DFT results

Compound & System & Method & Remark & Result \\
\hline
amorphous In-Ga-Zn-O (In:Ga:Zn = 10:1:1) & In atom (bonded to 5 O; 3.46 Å from the defect) at an O vacancy (charge +2; the missing O was bonded to 3 In and 1 Ga; nearest metals Ga at 2.0 Å, In at 2.3 Å, In at 2.4 Å, In at 2.9 Å and In at 3.5 Å) & HSE06 on r2SCAN geometries & such values missed their lab check, which had only other elements; a learned potential made the glass; includes a lasting rearrangement of the glass & ¹¹⁵In NMR quadrupolar coupling parameter C_Q -222 MHz \\
amorphous In-Ga oxide (In:Ga = 1:2) & In atom (bonded to 7 O; to 6 O without the defect; 3.79 Å from the defect) at an O vacancy holding one H (charge -1; as H on metal; the missing O was bonded to 1 In and 2 Ga; nearest metals Ga at 1.6 Å, In at 1.7 Å, Ga at 2.1 Å, Ga at 3.2 Å and Ga at 3.8 Å) & r2SCAN & such values missed their lab check, which had only other elements; a learned potential made the glass; metals trap two of the electrons, and in HSE06 such forms are almost never as stable as charge +1 & ¹¹⁵In NMR quadrupolar coupling parameter C_Q 233 MHz; asymmetry parameter η of the electric field gradient tensor 0.02 \\
amorphous In-Ga-Zn-O (In:Ga:Zn = 3:1:1) & In atom (neighbours O at 2.14, 2.15, 2.20, 2.20 and 2.31 Å; H at 1.89 Å; nearest metal Zn at 3.05 Å; 1.89 Å from the defect) at interstitial H (charge -1; as H on metal; nearest metals In at 1.9 Å, In at 2.2 Å, Ga at 2.8 Å, Zn at 2.9 Å and In at 2.9 Å) & LAK on r2SCAN geometries & such values missed their lab check, which had only other elements; a learned potential made the glass; usually not the lowest form at this charge & ¹¹⁵In NMR quadrupolar coupling parameter C_Q 214 MHz; asymmetry parameter η of the electric field gradient tensor 0.64 \\
amorphous In-Ga-O with In:Ga = 3:1 & In atom (bonded to 6 O; 3.28 Å from the defect) at interstitial H (charge -1; as H on metal; nearest metals Ga at 1.7 Å, In at 2.3 Å, Ga at 2.9 Å, Ga at 3.2 Å and In at 3.3 Å) & r2SCAN & such values missed their lab check, which had only other elements; a learned potential made the glass; usually not the lowest form at this charge & ¹¹⁵In NMR quadrupolar coupling parameter C_Q 189 MHz; asymmetry parameter η of the electric field gradient tensor 0.46 \\